DFT results

According to optB88-vdW//rev-vdW-DF2, the surface reaction cyclo[C(CH2CH3)(O)CCHCHCHCH](ads) → cyclo[C(CH2CH3)(O)CCCHCHCH](ads) + H(ads) on Mo(321) (remark: the same calculation in rev-vdW-DF2 missed its lab check) has a forward activation barrier from the adsorbed reactant of 0.77 eV. At the RPBE//rev-vdW-DF2 level, the reaction cyclo[C(C(CH)(CH2))CCHC(CH2)CHCH]* → cyclo[C(C(C)(CH2))CCHC(CH2)CHCH]* + H* on Ru(10-15) shows a forward activation barrier from the adsorbed reactant of 0.98 eV.